| Compound | Case | Functional | Remark | CQ(⁷⁵As) [MHz] | Integrated spin magnetization in the atom's Voronoi volume [electrons] |
|---|---|---|---|---|---|
| GaAs (gallium arsenide) | silicon substitutional on gallium adjacent to an oxygen substitutional on arsenic (Si_Ga–O_As), charge -1, spin 1/2, about Cs symmetry, nucleus: As with 4 Ga at 2.43 to 2.55 Å, 2.55 Å from the atom with the most spin, mean of 2 alike | r²SCAN on HSE06 geometries | this charge is never the stable one | -30.0 | 0.029 |